Computed values

compound & symmetry & system & functional & remark & total magnetic moment per cell [μB] & highest spin moment of any atom [μB] \\
\hline
RbKAuP & Amm2 & phosphorus-site carbon (CP) (4-fold site), sublattice concentration 1/8 & r2SCAN & - & 1 & 0.372 \\
Ba2LaRuO6 & P-1 & ruthenium-site bromine (BrRu), sublattice concentration 1/4 & PBEsol & not the ground state & 9 & 1.663 \\
KH3Cu2P2O8F2 & C2/m & neutral H vacancy (2-fold site), 36-atom cell & MS-B86bl & - & 5 & 0.820 \\
Tl3CO3F & P63/m & thallium-site mercury (HgTl), sublattice concentration 1/12 & DD-r²SCANH & doubtful & 0.000 & 0.000 \\